DFT results

At the r2SCAN+rVV10 level, NaCdPO<sub>4</sub> in Pnma shows a net spin moment of 0.00 μB per atom. At the DFT (r2SCAN) level, CsRb2LuF6 in P21/c shows a net spin moment of 0.00 μB per atom.